Compound & Space group & Functional & Cell parameter a [angstrom] & Unit-cell parameter b [angstrom] & Cell length c [angstrom] & Calculated density [g/cm^3] & Average distance from each atom to its closest neighbor [angstrom] & Smallest interatomic separation [angstrom] \\
\hline
triclinic MoTi$_{5}$ & P-1 & r²SCAN & 2.871 & 5.425 & 6.925 & 5.523 & 2.636 & 2.599 \\